At the PBEsol on r²SCAN+rVV10 geometries level, a shorted SrRuO₃(001)/BaTiO₃(001)/SrRuO₃(001) MFM stack (tetragonal P4mm ferroelectric, SrO electrode termination) (17 cation planes thick, ending in TiO2, cubic perovskite SrRuO3 strained to fit the film, abrupt single-domain model, with Hf in place of all the outermost cations at its top interface, at the bottom electrode) (remark: the same calculation in r2SCAN+rVV10 missed its lab check; a band edge may be pinned at the Fermi level; includes any change in the interface's bonding) shows a ferroelectric modulation of the electron barrier height (polarisation away from minus towards the electrode) of 0.72 eV. At the ωB97X-D3(BJ) level, gaseous Br2⁺ (doublet, cation of: bromine) shows a Hirshfeld charge per Br atom of 0.50 e and a Hirshfeld ρs per Br atom of 0.50. At the HSE06 on r²SCAN geometries level, an O atom (bonded to 3 In and 1 Zn at 1.99 to 2.23 Å) in amorphous In-Ga-Zn-O (In:Ga:Zn = 1:1:4) (defect-free, melt-quenched sample 1) (remark: such values missed their lab check; a learned potential made the glass) shows a C_Q (e²qQ/h) of ¹⁷O of -2.07 MHz. At the one-shot HSE06 on r²SCAN+rVV10 orbitals and geometries level, an unsupported (100) thin film of brookite-phase TiO₂ with 6 cation layers (3 adsorbed HF per face per 28 Å² surface unit cell, indices based on a 9.2 × 5.4 × 5.1 Å unit cell) (remark: not checked against measurements; some molecules are loosely bound and turn easily; sensitive to the arrangement of H; the k-mesh can miss a band edge) shows a mean ionization potential (IP) of the top and bottom surfaces of 8.77 eV.